rhombohedral PbBi$_6$S$_4$ (R$\bar{3}$m, no. 166) by r2SCAN -> density ρ 7.90 g/cc, decomposition energy ΔE$_d$ (compound minus competing phases) 34 meV atom⁻¹, E$_{coh}$ 2.86 eV/atom, density of states at the Fermi level 0.10 per eV per atom
Sc9Al3O2 (P-3m1) by r2SCAN -> density ρ 3.36 g/cc, decomposition energy ΔE$_d$ (compound minus competing phases) 18 meV atom⁻¹, E$_{coh}$ 4.95 eV/atom, density of states at the Fermi level 0.62 per eV per atom
monoclinic PbTi$_2$SnW$_2$O$_{12}$ (Pc, no. 7) by r2SCAN -> density ρ 7.34 g/cc, decomposition energy ΔE$_d$ (compound minus competing phases) 21 meV atom⁻¹, E$_{coh}$ 6.09 eV/atom
tetragonal Ca$_2$TaSi$_6$N$_{11}$ (P4bm, no. 100) by r2SCAN -> density ρ 4.24 g/cc, decomposition energy ΔE$_d$ (compound minus competing phases) 117 meV atom⁻¹, E$_{coh}$ 5.90 eV/atom